First-principles data

When Ga₉Sc₂Y (space group P4/mmm, #123) is calculated with r2SCAN meta-GGA (remark: metallic, and in good metals electrons carry most of the heat), the K/G is 1.91, the longitudinal speed of sound is 4.60 km/s, the S-wave velocity VS is 2.56 km/s, the vm is 2.85 km/s, the characteristic Debye temperature Θ is 326 K and the lower limit of lattice thermal conductivity is 0.80 W/(m·K).

When ReHoSr₂O₆ (space group Fm-3m, #225) is calculated with r2SCAN meta-GGA (remark: 4f moments left out), the normalized volume derivative of the magnetic moment, (V/M)(dM/dV) is 0.08 and the modulus of hydrostatic compression is 163 GPa.

When Ag₂SrGeF₈ (space group P2/m, #10) is calculated with r2SCAN meta-GGA, the enthalpy of formation is -2.54 eV atom⁻¹.

We ran r2SCAN meta-GGA on Al₂Cu₄Sr₃ (space group C2/m, #12) and found that its mean atomic volume is 22.8 Å3/atom.

We ran r²SCAN+rVV10 shifted to the HSE06 gap on HgBiO₂Cl (space group P2₁/m, #11) and found that its refractive index at 589 nm in a direction 41° from the a axis is 2.23, its refractive index at 589 nm for light polarized along b is 2.31 and its n(589 nm) at 31° from c is 2.33.

We ran HSE06 hybrid DFT on IrFeSrO₅ (space group P-1, #2) and found that its calculated minimum direct band gap is 1.49 eV.

We ran r2SCAN meta-GGA on TlPdEr (space group P-62m, #189) and found that its ε2 at 0.5 eV excluding the intraband (Drude) term is 30, its ε2 at 0.75 eV excluding the intraband (Drude) term is 30, its ε2 at 1 eV excluding the intraband (Drude) term is 38, its ε2 at 1.25 eV excluding the intraband (Drude) term is 26, its ε2 at 1.5 eV excluding the intraband (Drude) term is 25 and its ε2 at 2 eV excluding the intraband (Drude) term is 20.

We ran r2SCAN meta-GGA on WCa₂BaN₄ (space group Pbca, #61) and found that its barium 5p occupation number per atom is 6.0, its barium 5p band centre (filled states only, valence band top at zero) is -11.68 eV, its tungsten 5d occupation number per atom is 3.8, its tungsten 5d band centre (filled states only, valence band top at zero) is -3.05 eV, its nitrogen 2p occupation number per atom is 4.5 and its nitrogen 2p band centre (filled states only, valence band top at zero) is -1.63 eV.

When Zn₂Au₃Zr (space group P-3m1, #164) is calculated with r2SCAN meta-GGA, the mean Bader atomic volume of zirconium is 13.3 Å3, the mean Bader atomic volume of gold is 21.7 Å3 and the mean Bader atomic volume of zinc is 12.4 Å3.

We ran r²SCAN+rVV10 on LaBa₄Se₅ (space group I4/mmm, #139) and found that its mean atomic volume is 34.1 Å3/atom.

We ran r²SCAN+rVV10 on Pa₂H₂SeS₂ (space group R-3m, #166) and found that its magnetization is 0.18 T and its P(EF) is 100 %.

When Ag₂KPSe₄ (space group I-42m, #121) is calculated with HSE06 hybrid DFT, the calculated minimum direct band gap is 1.61 eV and the calculated E_gap with SO coupling is 1.22 eV.